[DFT (PBE)] AlInScN3 in Cm, no. 8: mean distance from Al to its 4 nearest neighbours = 1.911 Å
[DFT (PBEsol)] Ga3Al3P2As2Sb2 in Pc, no. 7, superlattice period 2 + 2: mean distance from Al to its 4 nearest neighbours = 2.498 Å, mean distance from Ga to its 4 nearest neighbours = 2.489 Å
[DFT (PBEsol)] InAlN2 in Cm: mean distance from Al to its 4 nearest neighbours = 1.933 Å